{"compound": "a-SiO₂ (4.1 OH/nm²)", "system": "Si atom (in a molecule with no bond to the surface; bonded to C and 3 Cl) of intact adsorbed Si(nPr)Cl3, surface coverage 0.69 nm⁻²", "method": "r2SCAN ΔSCF on r2SCAN+rVV10 geometries", "remark": "not checked against measurements; one small patch, and a learned potential made the glass; the surface is metastable, as it has a lower form", "core-level Si 2p3/2 binding-energy shift (relative to Si bonded to C and 3 Cl in gaseous Si(nPr)Cl3) [eV]": -0.36, "initial-state part of the Si 2p3/2 shift (relative to Si bonded to C and 3 Cl in gaseous Si(nPr)Cl3) [eV]": 0.29, "final-state (screening) part of the Si 2p3/2 shift (relative to Si bonded to C and 3 Cl in gaseous Si(nPr)Cl3) [eV]": -0.65}